Calculated properties

Crystal, Space group, Functional, avg. Bader vol. (Ti) [Å3], avg. Bader vol. (Ru) [Å3], avg. Bader vol. (Ir) [Å3], avg. Bader vol. (Ga) [Å3]
intermetallic TiRuIrGa, "F4̄3m, no. 216", DFT-r2SCAN, 8.6, 16.7, 19.8, 10.9